First-principles data

Crystal & Space group & System & Theory & Remark & Result \\
\hline
PbCd3S4 & Pm & As substituting for S (next to 3 Cd), 1 in 16 & DFT (PBEsol) & - & net spin moment of the cell 0.997 μB; largest spin moment on one atom 0.197 μB \\
rhombohedral intermetallic Fe$_{5}$Al$_{2}$ & R$\bar{3}$m & (10$\bar{1}$1) facet, 10.2 Å film & HSE06 hybrid DFT & doubtful: it includes the strain energy of another functional's geometry & surface energy 2.26 J/m² \\
CaLa2ZrO6 & R-3 & - & HSE06 hybrid DFT & - & volume 14.9 Å³ per atom \\
monoclinic Ga$_{4}$N$_{2}$PAs & Cm & - & DFT-LDA & doubtful: it includes the strain energy of another functional's geometry & energy of formation -0.32 eV per atom \\
orthorhombic intermetallic LaSc$_{2}$Ga$_{4}$ & Immm & (100) facet, 8.1 Å film & r2SCAN meta-GGA & - & work function 3.72 eV \\
rhombohedral In$_{6}$PAs$_{5}$ & R3 & oxygen replacing arsenic (site 2 of 3), 1 in 20 & DFT-LDA & doubtful: it includes the strain energy of another functional's geometry & substitution energy -1.28 eV \\
tetragonal intermetallic Ti$_{4}$CoCu$_{3}$ & I4mm & neutral titanium antisite on the copper site (next to 4 Co, 4 Cu and 6 Ti), 32-atom cell & DFT (PBEsol) & - & density of states within about 0.4 eV of the Fermi level 0.963 states/eV per atom \\
Zr4PtCu & I422 & (100) surface, 10.0 Å film & EAM (force field) & - & surface energy 1.77 J/m² \\
cubic HfSeTe & F$\bar{4}$3m & (001) facet, 10.9 Å film & HSE06 hybrid DFT & doubtful: it includes the strain energy of another functional's geometry & surface energy 0.39 J/m² \\
CoRh3Te4Br4 & R3m & - & rVV10 & - & elastic constant C33 39.23 GPa; elastic constant C44 7.86 GPa; highest zone-centre vibration of the computed cell 239.5 cm⁻¹; energy of mixing from CoTeBr and RhTeBr in the R3m structure 4.332 meV/atom; Poisson's ratio (Hill average) 0.309 \\
BaPt2As2 & I4/mmm & P substituting for As, 1 in 10 & PET-MAD-S 1.6 (machine-learned potential) & - & substitution energy -0.14 eV \\
cubic AgIF$_{6}$ & Fm$\bar{3}$m & platinum replacing silver, 1 in 4 & HSE06 hybrid DFT & doubtful & calculated widest gap near the Fermi level 2.208 eV; net spin moment of the cell 0.000 μB; largest spin moment on one atom 0.000 μB \\
monoclinic nickel bismuth fluoride (NiBiF$_{5}$) & C2/c & oxygen replacing fluorine (site 1 of 3), 1 in 20 & r²SCAN+rVV10 & not the ground state; doubtful: this method may have relaxed the cell to another structure than the given one & substitution energy 2.44 eV \\
tetragonal intermetallic Hf$_{5}$MoRu$_{4}$ & P4/mmm & (110) facet, 9.1 Å film & HISS & - & calculated band gap 0.00 eV \\
Co5Ga4Al & P4/mmm & (110) surface, 4.0 Å film & r2SCAN meta-GGA & - & net moment 0.68 μB per atom \\
monoclinic cobalt hafnium germanide (Co$_{2}$Hf$_{3}$Ge$_{4}$) & C2/m & silicon replacing germanium (3-fold site), 1 in 16 & HSE12 & - & spin polarisation near the Fermi level 6.15 %; largest spin moment on one atom 1.726 μB \\
tetragonal Cs$_{2}$SnCl$_{2}$At$_{2}$ & I4/mmm & (100) facet, 13.9 Å film & DFT (PBEsol) & - & ionization potential 4.61 eV \\
orthorhombic CaVO3 & Pnma & - & HSE06 hybrid DFT & - & density of states within about 0.4 eV of the Fermi level 0.301 states/eV per atom \\
tetragonal intermetallic TaCu$_{3}$Zn$_{2}$ & P4/mmm & hafnium replacing tantalum, 1 in 4 & r2SCAN meta-GGA & - & density of states within about 0.4 eV of the Fermi level 0.422 states/eV per atom \\
Mg2GeO4 & Fd-3m & H substituting for O, 1 in 32 & HSE06 hybrid DFT & - & lattice constant a 8.272 Å; mean distance from the doped site to its nearest neighbour 1.912 Å; change in volume per atom 0.893 % \\
orthorhombic ordered Zn$_{0.5}$Hg$_{0.5}$Pb$_{4}$Se$_{4}$Te & Amm2 & - & r2SCAN meta-GGA & - & energy of formation -0.52 eV per atom \\
monoclinic ordered AlP$_{0.25}$As$_{0.375}$Sb$_{0.375}$ & Cm & selenium replacing antimony (site 1 of 3), 1 in 12 & rev-vdW-DF2 & doubtful: it includes the strain energy of another functional's geometry & substitution energy -0.48 eV \\
hexagonal intermetallic NbIr$_{3}$ & P6$_{3}$/mmc & - & DFT-LDA & - & density of states within about 0.2 eV of the Fermi level 0.386 states/eV per atom \\
rhombohedral cobalt nickel oxide (Co$_{3}$NiO$_{8}$) & R$\bar{3}$m & free-standing 2D crystal, 2 layers & DFT-LDA & - & net moment 0.21 μB per atom \\